{"compound": "amorphous SiO2 surface with 4.1 OH nm⁻²", "system": "etch step (*O)SiF3 + CF2(g) → SiF3-CF2-*O (CF2 inserting into the Si-O back bond; once the site has reacted with 2 HF), one Si at the site coordinated before the step to F at 1.56, 1.57 and 1.57 Å and O at 1.60 Å, 1.45 nm² simulation cell", "method": "r2SCAN+rVV10", "remark": "this method missed its lab check on barriers; one patch of a glass that a learned potential made; one site of one small amorphous model; the surface is metastable, as it has a lower form", "activation barrier relative to the adsorbed state [eV]": 0.65, "transition-state energy relative to the separated reactants [eV]": 0.21, "reverse reaction barrier [eV]": 1.11}